Simulation summary

PBEsol on HSE06 geometries gives the complex formed by a Mg-for-Hf substitution and a Si-for-Hf substitution (Mg_Hf–Si_Hf) in hafnia (space group Pca21) (-3 charge state, S = 1/2, symmetry close to C1) (remark: the electron may be partly the host's own) a total spin population on the Hf atoms of 0.07 electrons, a total spin population on the Mg atoms of 0.00 electrons, a total spin population on the O atoms of 0.37 electrons and a total spin population on the Si atoms of 0.56 electrons.